rhombohedral yttrium oxyfluoride (space group R3̄m, #166), F-site Si (Si_F) / r²SCAN (remark: this charge state isn't settled) / nearest-neighbour distance d_NN of Si (neighbour: Y), charge -4: 2.49 Å / Si displacement from the ideal lattice site, charge state -4: 0.85 Å